Calculated properties

We ran RPBE ΔSCF on r2SCAN+rVV10 geometries on an O atom (bonded to C; O-C 1.14 Å; one of 3 alike) of intact adsorbed dicobalt hexacarbonyl tert-butylacetylene on bare (010) surface of NiSi (space group Pnma, b < a and b < c) (adsorbate coverage of 0.44 per nm²) (remark: its lab check passed, but had no case like this; the thin slab distorts; the surface is metastable, as it has a lower form; partly dissociated, with a bond stretched by over 18%; a bond of the surface opens; a charge-transfer final state, so the main line may lie higher) and found that its O 1s core-level binding energy (CLBE, Fermi-level reference, aligned to one measured peak) is 532.70 eV.
When a surface O atom (bonded to Si, and to Cu of the adsorbate; 0.4 Å below the adsorbate-free surface's top heavy atom) beside the adsorbed product of the step O-Cu(hfac)* + HCOOH → O-Cu(O2CH)* + Hhfac (earlier: Cu(hfac)2 binds at O-H and loses hfac as Hhfac) on low-cristobalite SiO2 (101) facet terminated by single silanols at 4.9/nm² (adsorbate coverage of 0.61 per nm²) is calculated with r2SCAN ΔSCF on r2SCAN+rVV10 geometries (remark: its lab check passed, but had no case like this; the product may have lower forms), the EB(O 1s) (adsorbate-free surface E_vac = 0, calibrated to one experimental line) is 536.24 eV, the O 1s BE shift from the substrate signal is -1.74 eV, the initial-state component of the O 1s binding energy shift with respect to the substrate line is -1.08 eV and the relaxation contribution to the O 1s chemical shift with respect to the substrate peak is -0.66 eV.
When an O atom (in C5O5W; bonded to C; one of 5 alike) of the adsorbed product of the step W(CO)6 → W(CO)5* + CO* on clean Al(111) (adsorbate coverage of 0.91 per nm²) is calculated with r2SCAN ΔSCF on r2SCAN+rVV10 geometries (remark: its lab check passed, but had no case like this; the product may have lower forms), the O 1s core-level binding energy (CLBE, Fermi-level reference, aligned to one measured peak) is 532.71 eV.
When a surface O atom (bonded to H and Zr, and to Cl of the adsorbate; 0.9 Å above the adsorbate-free surface's top heavy atom) beside intact adsorbed Cl2 on (-111)-oriented monoclinic ZrO2 after surface hydroxylation (4.5 × 10¹⁴ OH/cm² in bridging sites) (adsorbate coverage of 0.75 per nm²) is calculated with HSE06 ΔSCF on r2SCAN+rVV10 geometries (remark: its lab check passed, but had no case like this; at best metastable, as a reacted form is lower; a bond of the surface opens; less sure, as electrons probably drifted into a level that the hole pulls down), the EB(O 1s) (adsorbate-free surface E_vac = 0, calibrated to one experimental line) is 536.52 eV and the O 1s BE shift from the substrate signal is 1.89 eV.
When an O atom (in C5H7O2; bonded to C, and to 2 Zn of the surface) of reacted acetylacetone (enol) (split into C5H7O2 (on Zn) and H (on O)) on fluorinated wurtzite ZnO(10-10), with 11.9 F per nm² (coverage 0.75 per nm²) is calculated with r2SCAN ΔSCF on r2SCAN+rVV10 geometries (remark: its lab check passed, but had no case like this; the surface is metastable, as it has a lower form; other products may be lower), the EB(O 1s) (adsorbate-free surface E_vac = 0, calibrated to one experimental line) is 538.10 eV, the O 1s BE shift from the substrate signal is 0.93 eV, the initial-state component of the O 1s binding energy shift with respect to the substrate line is 0.06 eV and the relaxation contribution to the O 1s chemical shift with respect to the substrate peak is 0.87 eV.
When a surface O atom (bonded to 3 Hf; 3.9 Å below the adsorbate-free surface's top heavy atom) beside intact adsorbed NbCl5 on amorphous HfO2 with 6.7 OH per nm² (coverage 0.84 per nm²) is calculated with PBEsol ΔSCF on r2SCAN+rVV10 geometries (remark: its lab check passed, but had no case like this; one small patch, and a learned potential made the glass; a bond of the surface opens), the EB(O 1s) (adsorbate-free surface E_vac = 0, calibrated to one experimental line) is 534.33 eV and the O 1s BE shift from the substrate signal is -0.18 eV.
When a surface O atom (bonded to H and Sn, and to Ga of the adsorbate; donating an H bond to O; 0.1 Å above the adsorbate-free surface's top heavy atom) beside the adsorbed product of the step O-H* + GaEt3 → O-GaEt2* + C2H6 on SnO2(110) (rutile), hydroxylated, with 4.7 terminal OH/nm² and 4.7 bridging OH/nm² (adsorbate coverage of 0.78 per nm²) is calculated with PBEsol ΔSCF on r2SCAN+rVV10 geometries (remark: its lab check passed, but had no case like this; the product may have lower forms), the EB(O 1s) (adsorbate-free surface E_vac = 0, calibrated to one experimental line) is 537.06 eV and the O 1s BE shift from the substrate signal is 1.12 eV.
When a surface O atom (bonded to H and Ge, and to Zn of the adsorbate; 0.1 Å below the adsorbate-free surface's top heavy atom) beside the adsorbed product of the step O-H* + ZnEt2 → O-ZnEt* + C2H6 on Ge(100)-(2×1), with one OH and one H on each dimer, and every OH on the same side of the row (coverage 0.78 per nm²) is calculated with HSE06 ΔSCF on r2SCAN+rVV10 geometries (remark: its lab check passed, but had no case like this; the product may have lower forms), the EB(O 1s) (adsorbate-free surface E_vac = 0, calibrated to one experimental line) is 536.57 eV.
We ran r2SCAN ΔSCF on r2SCAN+rVV10 geometries on an O atom (in a molecule with no bond to the surface; bonded to C and Hf; O-C 1.43 Å, O-Hf 1.94 Å; one of 3 alike) of intact adsorbed Hf(OtBu)4 on NH2- and NH-covered beta-phase Si3N4(0001) (6.0 and 6.0 per nm², respectively) (adsorbate coverage of 0.67 per nm²) (remark: its lab check passed, but had no case like this) and found that its EB(O 1s) (adsorbate-free surface E_vac = 0, calibrated to one experimental line) is 535.64 eV.
We ran HSE06 ΔSCF on r2SCAN+rVV10 geometries on an O atom (bonded to C; one of 4 alike) of intact adsorbed W(CO)6 on bare (101) surface of anatase TiO2 (adsorbate coverage of 0.86 per nm²) (remark: its lab check passed, but had no case like this) and found that its EB(O 1s) (adsorbate-free surface E_vac = 0, calibrated to one experimental line) is 539.50 eV and its O 1s BE shift from the substrate signal is 3.85 eV.
We ran RPBE ΔSCF on r2SCAN+rVV10 geometries on an O atom (bonded to 2 Si and Co of the surface) of reacted RuO4 (split into O3Ru (on Co and Si) and O (on Co and Si)) on bare CoSi2(111), ending in a Si-Co-Si trilayer (coverage 0.91 per nm²) (remark: its lab check passed, but had no case like this; other products may be lower) and found that its O 1s core-level binding energy (CLBE, Fermi-level reference, aligned to one measured peak) is 530.63 eV.
We ran LAK ΔSCF on r2SCAN geometries on an O atom (bonded to 2 W at 2.03 to 2.45 Å and 2 Hf at 2.12 to 2.35 Å; 2.4 Å from the defect's centre; 1.7 Å into the orthorhombic Hf0.5Zr0.5O2 from the electrode's outer plane that the polarization points away from) at interstitial H (0.9 Å outside the electrode's outer plane that the polarization points away from) in a stack of orthorhombic Hf0.5Zr0.5O2 sandwiched between W(001) electrodes with 6.0 additional O atoms/nm² (remark: atoms' shifts narrowly missed their lab check; one small model of the interface; the stack has a lower, rebuilt form; the oxide's binding energies are probably too high) and found that its O 1s XPS peak position in binding energy (EF = 0, calibrated to one measured peak) is 529.93 eV.
We ran HSE06 ΔSCF on r2SCAN+rVV10 geometries on a surface O atom (bonded to H, and to Sn of the adsorbate; accepting an H bond from O; 0.5 Å above the adsorbate-free surface's top heavy atom) beside the adsorbed product of the step O-Sn(NMe2)3* + H2O → O-Sn(NMe2)2(OH)* + HNMe2 (earlier: Sn(NMe2)4 binds at O-H and loses NMe2 as HNMe2) on hydroxylated β-Ga2O3(010) surface with 5.8 terminal and 5.8 bridging OH groups per nm² (adsorbate coverage of 0.73 per nm²) (remark: its lab check passed, but had no case like this; the product may have lower forms) and found that its EB(O 1s) (adsorbate-free surface E_vac = 0, calibrated to one experimental line) is 536.64 eV and its O 1s BE shift from the substrate signal is 0.89 eV.
We ran PBEsol ΔSCF on r2SCAN+rVV10 geometries on a surface O atom (bonded to Si, and to Zr of the adsorbate; level with the adsorbate-free surface's top heavy atom) beside reacted Zr(NMe2)4 (turned into C8H25N4Zr (with H from the slab, on O)) on Si0.5Ge0.5(100) surface with OH bound to the Si atom and H to the Ge atom of each dimer, on alternating sides of the row (adsorbate coverage of 0.82 per nm²) (remark: its lab check passed, but had no case like this; one random arrangement of the alloy; other products may be lower) and found that its EB(O 1s) (adsorbate-free surface E_vac = 0, calibrated to one experimental line) is 534.71 eV.
When an O atom (bonded to C, and to Mg of the surface; one of 2 alike) of intact adsorbed Mo(CO)6 on clean MgO(100) (adsorbate coverage of 0.71 per nm²) is calculated with r2SCAN ΔSCF on r2SCAN+rVV10 geometries (remark: its lab check passed, but had no case like this; a bond of the surface opens), the EB(O 1s) (adsorbate-free surface E_vac = 0, calibrated to one experimental line) is 537.49 eV, the O 1s BE shift from the substrate signal is 3.62 eV, the initial-state component of the O 1s binding energy shift with respect to the substrate line is 3.82 eV and the relaxation contribution to the O 1s chemical shift with respect to the substrate peak is -0.20 eV.
When a surface O atom (bonded to 3 La, and to Si of the adsorbate; 0.6 Å above the adsorbate-free surface's top heavy atom) beside reacted SiHCl3 (split into Cl2HSi (on La and O) and Cl (on La)) on bare hexagonal La2O3(0001) (coverage 0.83 per nm²) is calculated with HSE06 ΔSCF on r2SCAN+rVV10 geometries (remark: its lab check passed, but had no case like this; other products may be lower; a little less sure, as it converged slowly), the EB(O 1s) (adsorbate-free surface E_vac = 0, calibrated to one experimental line) is 535.78 eV.
We ran PBEsol ΔSCF on r2SCAN+rVV10 geometries on a surface O atom (bonded to 2 Al, and to Si of the adsorbate; 0.3 Å above the adsorbate-free surface's top heavy atom) beside intact adsorbed SiH3Cl on bare (0001) surface of α-Al2O3 (adsorbate coverage of 0.73 per nm²) (remark: its lab check passed, but had no case like this; partly dissociated, with a bond stretched by over 18%; at best metastable, as a reacted form is lower; a bond of the surface opens) and found that its EB(O 1s) (adsorbate-free surface E_vac = 0, calibrated to one experimental line) is 537.41 eV and its O 1s BE shift from the substrate signal is 1.94 eV.
We ran RPBE ΔSCF on r2SCAN+rVV10 geometries on an O atom (bonded to 2 Si and Ti of the surface) of reacted W(CO)6 (split into C6O5W (on Si and Ti) and O (on Si and Ti)) on clean (001)-oriented C54 TiSi2 surface (adsorbate coverage of 0.64 per nm²) (remark: its lab check passed, but had no case like this; the thin slab distorts; the surface is metastable, as it has a lower form; other products may be lower) and found that its O 1s core-level binding energy (CLBE, Fermi-level reference, aligned to one measured peak) is 531.22 eV.
We ran HSE06 ΔSCF on r2SCAN+rVV10 geometries on an O atom (in CH3O2; bonded to H and C) of reacted HCOOH (turned into CH3O2 (with H from the slab, on Si)) on (110) face of silicon whose topmost atoms each carry a single hydrogen atom (adsorbate coverage of 0.80 per nm²) (remark: other products may be lower) and found that its EB(O 1s) (adsorbate-free surface E_vac = 0, calibrated to one experimental line) is 537.77 eV.
When an O atom (in CO; bonded to C) of the adsorbed product of the step CoCp(CO)2 → Co(C5H5)(CO)* + CO* on bare Pd(111) (coverage 0.95 per nm²) is calculated with r2SCAN ΔSCF on r2SCAN+rVV10 geometries (remark: its lab check passed, but had no case like this; may be in another magnetic state; the product may have lower forms), the O 1s core-level binding energy (CLBE, Fermi-level reference, aligned to one measured peak) is 530.76 eV.
We ran HSE06 ΔSCF on r2SCAN+rVV10 geometries on a surface O atom (bonded to H and Al, and to Al of the adsorbate; level with the adsorbate-free surface's top heavy atom; one of 3 alike) beside intact adsorbed AlCl3 on (0001) face of AlN with three quarters of its outermost aluminum atoms bound to OH and the remainder to H2O (adsorbate coverage of 1.00 per nm²) (remark: its lab check passed, but had no case like this; the slab has an unscreened polarization field; the surface is metastable, as it has a lower form; the slab's own field lowers the top's lines by roughly 0.55 eV against the substrate's; a bond of the surface opens) and found that its EB(O 1s) (adsorbate-free surface E_vac = 0, calibrated to one experimental line) is 536.89 eV.